First-principles data

Within DFT-r2SCAN, Pd₃LaBa₄O₁₂ (C2/m) is found to have an average Bader volume of Ba of 23.8 Å³, an average Bader volume of La of 17.2 Å³, an average Bader volume of Pd of 10.6 Å³ and an average Bader volume of O of 13.6 Å³.

PtSrBa₃ (C2/m) was studied in r2SCAN+rVV10, where its enthalpy of formation equals -0.43 eV atom⁻¹.